At the DFT-r2SCAN level, Ti2CrIr2AgAl2 in P-4m2 shows an abs(C$_{Q}$) for Al of 2.23 MHz and a highest pure quadrupole resonance frequency of aluminum of 0.620 MHz.
According to r²SCAN+rVV10, C8H18Br4Si2 in P-1 has a shear modulus of elasticity of 4.5 GPa, a tensile modulus of 11.8 GPa, a Poisson ratio (ν) of 0.30, a ρ$_{calc}$ of 2.11 g/cc, a K of 9.7 GPa and an A$_{U}$ of 0.61.
At the DFT-r2SCAN level, Ni$_{7}$ZnAs$_{2}$ in #139 shows a d$_{NN}$(Ni–As) of 2.31 Å, a closest Ni–Ni contact distance of 2.50 Å and a d$_{NN}$(Ni–Zn) of 2.50 Å.
At the r²SCAN+rVV10 level, Rb$_{2}$HfBr$_{4}$Cl$_{2}$ in #12 shows a DOS-weighted average of E − E$_{VBM}$ over occupied Cl 3p states of -1.97 eV.
According to DFT-r2SCAN, Y$_{2}$PdIn in #123 has a ratio of absorption cross-section to particle volume for a small sphere suspended in water at wavelengths of 400 to 700 nm of 20 μm²/μm³ and a ratio of absorption cross-section to particle volume for a small sphere suspended in water at wavelengths of 700 to 1350 nm of 9.6 μm²/μm³.
At the r²SCAN+rVV10 level, FeC3O3S in P-1 shows a number of electrons in occupied 3d states per Fe atom of 6.9, a DOS-weighted average of E − E$_{VBM}$ over occupied Fe 3d states of -1.72 eV, a number of electrons in occupied 2p states per C atom of 2.2, a DOS-weighted average of E − E$_{VBM}$ over occupied C 2p states of -5.75 eV, a number of electrons in occupied 2p states per O atom of 4.4 and a DOS-weighted average of E − E$_{VBM}$ over occupied O 2p states of -6.03 eV.
At the DFT-HSE06 level, Y$_{3}$InSe$_{6}$ in #36 shows a calculated lowest direct bandgap of 2.49 eV and a calculated E$_{g}$^SOC of 2.29 eV.
According to r²SCAN+rVV10, BaMgCdAs$_{2}$ in #156 has a number of electrons in occupied 4p states per As atom of 4.9 and a DOS-weighted average of E − E$_{VBM}$ over occupied As 4p states of -1.88 eV.
At the DFT-r2SCAN level, ZrPd4Pt in Cmmm shows a ratio of absorption cross-section to particle volume for a small sphere suspended in water at wavelengths of 400 to 700 nm of 11 μm²/μm³ and a ratio of absorption cross-section to particle volume for a small sphere suspended in water at wavelengths of 700 to 1350 nm of 4.5 μm²/μm³.
At the DFT-r2SCAN level, Na2CdSiO4 in I-4 shows an effective hole mass parallel to the ab plane of 4.3 m0 and a m$_{h}$* along c of 5.3 m0.
According to DFT-r2SCAN, Fe$_{7}$Al$_{2}$ in #164 has an average volume per atom of 12 Å³/atom.
At the DFT-r2SCAN level, Ir$_{6}$ZnGa$_{5}$ in #65 shows a reflectivity at 450 nm of 46 %, a reflectivity at 550 nm of 46 %, a reflectivity at 633 nm of 49 % and a reflectivity at 650 nm of 49 %.
At the DFT-r2SCAN level, MgPd6In3 in P21/m shows a (ρλ)_max (worst transport axis) of 21.6 ×10⁻¹⁶ Ω m².
At the DFT-HSE06 level, GdBi4O8 in Cm shows a m$_{e}$* (lightest direction) of 0.39 m0, a conduction-band effective mass along the heaviest axis of 8.9 m0, an electron effective mass for density of states calculations of 2.1 m0, an electron effective density of states (Nc) at 300 K of 7.6e+19 cm^-3, an effective mass of holes of 0.93 m0 and a minimum hole effective mass over all directions of 0.36 m0.
According to DFT-r2SCAN, CaPt$_{2}$Al$_{3}$ in #191 has a calculated E$_{g}$^SOC of 0.00 eV.
According to DFT-r2SCAN, La2Pd4AuGe3 in P-4m2 has a ρ$_{calc}$ of 9.33 g/cc.